DFT results

SrCaCuSb in I-4m2 / DFT-LDA / enthalpy of mixing ΔH_mix from the Fm-3m end members Sr2CuSb and Ca2CuSb 15.12 meV atom⁻¹